Ir(100): BHOC(CH3)(CHC(CH3)(O))* -> BOC(CH3)(CHC(CH3)(O))* + H* by r2SCAN+rVV10//rev-vdW-DF2 (remark: not checked against measurements) -> reaction energy (each species adsorbed separately) -1.13 eV
reaction CH3CH(CH3)OH* → CH3C(CH3)OH* + H* on Ru(0001) precovered with 0.6 p-cymene per nm², 1.59 nm² cell, cymene: p-cymene by harmonic transition-state theory on optB88-vdW//rev-vdW-DF2 (remark: the same calculation in rev-vdW-DF2 missed its lab check on clean surfaces' barriers; any barrier to entering the layer is left out; may be too fast, as any rise to the separated fragments isn't counted) -> log10 of the reaction probability per collision from the gas (300 °C, if the layer doesn't block it) -3.5
aluminium arsenide, Te_As-H_i complex, charge 0, C3v symmetry, local vibrational mode: the highest of 2, mainly a stretch of Al-H by r2SCAN -> isotope shift of the harmonic wavenumber (D in place of the defect's H) -442.8 cm-1, harmonic H/D wavenumber ratio (D in place of the defect's H) 1.398
m-hafnium dioxide, Ti_Hf-Zr_Hf complex, charge -1, spin 1/2, about C1 symmetry, nucleus: Ti with 7 O at 2.03 to 2.32 Å, part of the defect and with the most spin by HSE06 -> net spin on the atom (in its Voronoi cell) 0.904 electrons, net s spin on the atom (in its PAW sphere) 0.005 electrons, net p spin on the atom (in its PAW sphere) 0.006 electrons, net d spin on the atom (in its PAW sphere) 0.872 electrons
interstitial hydrogen in amorphous indium titanium oxide (In:Ti = 5:1), average over sites by r2SCAN + transition-state theory (remark: a learned potential made the glass; not checked against measurements; leaves out hops that are too fast for the theory, which lowers the mean) -> log10 of the lowest-barrier hop's rate per second (charge +1, the proton moves to another O, at 100 °C) 4.4, log10 of the lowest-barrier hop's rate per second (charge +1, the proton moves to another O, at 250 °C) 7.0, log10 of the lowest-barrier hop's rate per second (charge +1, the proton moves to another O, at 400 °C) 8.4
non-crystalline In–Ga–Zn oxide with [In]:[Ga]:[Zn] = 2:1:2, In atom (bonded to 5 O at 2.03 to 2.21 Å), quenched structure 5, no defects by r2SCAN with semicore states (remark: such values missed their lab check, which had only other elements; a learned potential made the glass) -> quadrupole coupling C_Q of ¹¹⁵In 246 MHz
bond scission in adsorbed CHCHNH yielding CHCHN* + H* on the Ni/Si termination of NiSi(010) (Miller indices for b < a < c) by optB88-vdW//rev-vdW-DF2 (remark: not checked against measurements) -> reaction energy (each species adsorbed separately) 0.19 eV
β-Si3N4(0001) functionalized with NH2 at 6.0/nm² and NH at 6.0/nm², band of the N-C stretch of CH3 bonded to N (mixed with the N-C stretch of CH2 bonded to C and N; C-C stretch of CH3 bonded to C; the higher in wavenumber of 2 such; one mode per cell) at the reacting site before the step N-Hf(NH2)(NEtMe)2* + NH3 → N-Hf(NH2)2(NEtMe)* + HNEtMe (earlier: Hf(NEtMe)4 binds at N-H and loses NEtMe as HNEtMe, then NH3 replaces the grafted group's NEtMe with NH2, releasing HNEtMe), cell area 1.5 nm² by rev-vdW-DF2 -> mean length of the stretching bonds 1.456 Å
sliding vdW heterobilayer (top layer CdCl2, bottom layer SnSe2, 0° twist, initial stacking AbC AbC, final stacking AbC BcA), stacking listed bottom to top, anions in uppercase, layers strained to a common in-plane lattice constant by LDA (remark: not checked against measurements; the LDA lacks long-range dispersion) -> interlayer binding energy (in AbC AbC stacking) 8.06 meV/Å²
second transition state in the aqueous cleavage of the Si-Sb bond of SiH2(OH)-SbH2 (a cluster model of antimony-doped silicon) by water (helped by H3PO4), 3 further explicit waters, etchant at 1 mol/L, direct path with no adduct; at this point: H transfer by ωB97M-V/SMD//B3LYP-D4 -> intrinsic atomic orbital charge on the central Si 1.37 e, intrinsic atomic orbital charge on the leaving Sb -0.26 e
anatase TiO2(101), bare, reaction AlMe2(OiPr) → AlMe(OiPr)* + Me* (dissociative adsorption), 1.16 nm² supercell by r2SCAN+rVV10 -> Al-O distance at the transition state (a bond that the reaction forms) 1.74 Å, C-Ti distance at the transition state (a bond that the reaction forms) 2.13 Å, Al-C distance at the transition state (a bond that the reaction breaks) 3.01 Å
clean GaN(10-10), surface Ga atom (bonded to 4 N, and to Al of the adsorbate; 1.1 Å below the adsorbate-free surface's top heavy atom) beside reacted AlEt3 (split into C2H5Al (on Ga and N) and 2 × C2H5 (on Ga)), adsorption density 1.01 nm⁻² by PBEsol ΔSCF on r2SCAN+rVV10 geometries (remark: its lab check passed, but had no case like this; other products may be lower) -> core-level Ga 2p3/2 binding-energy shift (relative to the substrate's own line) 0.19 eV
layered hexagonal GaN co-doped with 4.17 cat% Be and 4.17 cat% Hf, held flat, fully relaxed Ga44Be2Hf2N48 supercell, one special quasi-random structure by r2SCAN+rVV10 (remark: not checked against measurements) -> lattice constant a 3.298 Å, lattice constant c 4.726 Å
α-cristobalite SiO2(101) with 4.9 single silanols per nm², band of the rock of CH3 bonded to Si (mixed with the antisymmetric Si-C stretch of CH3 bonded to Si; the 2nd highest in wavenumber of 3 such; 2 modes per cell) at the reacting site before the step O-SiMe3* + ZrCl4 → O-ZrCl3* + SiMe3Cl (earlier: SiMe3(NMe2) binds at O-H and loses NMe2 as HNMe2), 1.6 nm² cell by r2SCAN+rVV10 (remark: such values missed their lab check in r2SCAN+rVV10) -> harmonic wavenumber of the band's lowest mode 758 cm-1, harmonic wavenumber of the band's highest mode 768 cm-1
vacant O site near the interface of orthorhombic-phase Hf0.5Zr0.5O2(100) on amorphous Al2O3, site with 2 Al and 1 Hf neighbors in amorphous Al2O3, 0.7 Å away from interface 1 by HISS (remark: one site in one model; the same calculation in HSE06 missed its lab check) -> transition level above valence band of orthorhombic Hf0.5Zr0.5O2 (+1/0) 5.52 eV
N penetration into Mo(100), from the most stable adsorbed state of N to its most stable absorbed state at depth ≤ 2.15 Å, at 1.3 atoms/nm² by rev-vdW-DF2 + harmonic transition-state theory (remark: this method missed its lab check; run without spin, though it may be magnetic) -> log10 of the rate constant in s⁻¹ (200 °C) -29.1, log10 of the rate constant in s⁻¹ (300 °C) -21.8, log10 of the rate constant in s⁻¹ (400 °C) -16.7
the aqueous cleavage of the Zr-O bond of Zr(OSiH3)2(OH)-OSiH3 (a cluster model of a silicate of Zr) by OH⁻, 3 further explicit waters, etchant at 1 mol/L, hydrolysis by ωB97M-V/SMD//B3LYP-D4 (remark: this method missed its lab check; includes the metal's uptake of water; the metal may hold too few waters; forms with a further bridge, which can be much lower, were left out) -> electronic energy of the reactant complex relative to the separated reactants -159.3 kJ/mol, electronic energy of the product complex relative to the separated reactants -133.7 kJ/mol
surface step AlH(N(CH3)2)* → AlH* + N(CH3)2* on the Al/Ru-terminated RuAl(110) surface by r2SCAN+rVV10//rev-vdW-DF2 (remark: this method puts whole depositions too far uphill; the slab's lower magnetic state isn't used) -> reaction energy (each species adsorbed separately) 0.77 eV
the reaction RhCp(CO)2* → RhCp(CO)* + CO* on Rh(100) by harmonic transition-state theory on rev-vdW-DF2 (remark: this method missed its lab check on barriers; a ligand is bound by another atom than usual; an adsorbate's ring lies on the surface, and has nearly left its metal) -> log10 of the backward rate constant in s⁻¹ (300 °C, per site at unit coverages) 8.4
the gas-phase ligand exchange InF3 + SiH2Cl2 → InHF2 + SiHCl2F by PW6B95-D3(BJ)//ωB97X-D3(BJ) (remark: not checked against measurements) -> reaction enthalpy at 298 K -128.5 kJ/mol
4H-SiC (P63mc), interstitial Ru, net spin 1 μB at charge +1 and 0 μB at charge 0, in a metastable form at charge 0 by HISS (remark: one charge is never the lowest (negative U); this method missed its lab check) -> transition level above valence band (+1/0) 3.10 eV, transition level below conduction band (+1/0) 0.58 eV
1H-WS2 monolayer (free-standing) with two nearest-possible S vacancies on opposite faces, plus one H atom, permeation TS by r2SCAN+rVV10 -> harmonic wavenumber of the guest with the sheet held still (highest mode) 1943 cm-1, harmonic wavenumber of the guest with the sheet held still (2nd highest mode) 1769 cm-1, harmonic wavenumber of the guest with the sheet held still (3rd highest mode, negative if imaginary) -836 cm-1
freestanding (111)-oriented ZrO2 thin film 6 cation layers thick, cut from the ferroelectric orthorhombic Pca2_1 phase, polar axis c, 1 × (OH⁻ on +P face, H⁺ on −P face) per 46 Å² cell, 2 Gd on Zr sites and 1 O vacancy per cell, dopants in the central cation layers by r2SCAN+rVV10 (remark: not checked against measurements; the doped film is only metastable; sensitive to the arrangement of H; its sign can depend on which middle layer the dopants took) -> change on doping in the vacuum-level step (polarization's positive face minus polarization's negative face) 0.55 eV
Co(PF3)4(a) → Co(PF3)3(a) + PF3(a) on the cobalt (0001) surface by r2SCAN+rVV10//rev-vdW-DF2 (remark: the same calculation in rev-vdW-DF2 missed its lab check; its magnetic state may differ from rev-vdW-DF2's) -> activation barrier from the adsorbed reactant 0.74 eV